HfScZnAl3 (space group #160) / PET-OMAD-S (machine-learned potential) / energy of mixing ΔE_mix (reference states: Sc2ZnAl3 and Hf2ZnAl3, both in space group R-3m): 17.10 meV/atom